TiTaW in Imma by GGA-PBEsol => V/N 16.6 Å3/atom
W2GeSi3 in Cmmm by SevenNet-0 (machine-learned potential) => V/N 14.2 Å3/atom